DFT results

PBEsol predicts that Ga₃AlN₃Sb (space group Pm) has an average volume per atom of 16 Å^3/atom.
HSE06 predicts that NbSn₂S₆ (space group P3̄1m) has a calculated bandgap energy of 0.0 eV.
HSE06 predicts that TaPtNi₂ (space group P4/mmm) has a density of electronic states g(E) within roughly 0.2 eV on either side of the Fermi level of 0.681 states/eV per atom and an average Fermi velocity of 3.312 10⁵ m/s.
HSE06 predicts that InAl3SbAs3 (space group Pmm2) has a calculated minimum vertical band gap of 1.472 eV.
PET-OMAD-S (machine-learned potential) gives Ta₁₁W (space group Cmmm) a softest optical mode frequency at q = 0 (negative if unstable) of 66.26 cm⁻¹.
MACE-MPA-0 (machine-learned potential) gives MoNi₃Co₂ (space group P6̄m2) (remark: without LO-TO splitting) a highest Γ-point phonon frequency of 259 cm⁻¹.
HSE12s predicts that HfTi5Ga2O2 (space group Amm2) has a calculated bandgap energy of 0.0 eV.
rMS-RPBEl gives V₂RhS₄Se₂ (space group P3m1) (remark: doubtful: it includes the strain energy of another functional's geometry) a formation energy of -0.5 eV per atom.